First-principles data

β-trisilicon tetranitride in P63/m, In_Si defect, orientationally averaged, -3 charge state, In displaced on relaxation into an interstitial–vacancy-like pair, without phonon–carrier scattering; r²SCAN + T-matrix and Boltzmann transport (remark: this method missed its lab check on dopants that give free carriers; the defect's scattering is probably a little low; this method makes the pure crystal's conductivity far too high; a defect's relative effect may be much too large); defect density threshold for 10% suppression of κph at T = 300 K: 1.9e+18 cm⁻³; defect density threshold for 50% suppression of κph at T = 300 K: 3e+19 cm⁻³
zinc blende carborundum, Cu_Si defect, charge q = 0, 2S = 3; PBEsol (partly with r²SCAN force constants) + T-matrix and Boltzmann transport (remark: the same calculation in r2SCAN missed its lab check; leaves out scattering by the defect's spin or reorientation; may not be converged in the phonon mesh; from a small supercell, whose images affect the defect strongly); defect density threshold for 10% suppression of κph at T = 300 K: 2.9e+18 cm⁻³; defect density threshold for 50% suppression of κph at T = 300 K: 7.2e+19 cm⁻³